Simulation summary

solid SnF4 in I4/mmm, etch reaction SnF4(s) + CH3SH(g) → SnF3(SCH3)(g) + HF(g); rev-vdW-DF2//r2SCAN+rVV10 (remark: only r2SCAN+rVV10 has a lab check's verdict); overall reaction energy, normalized per atom removed: 1.07 eV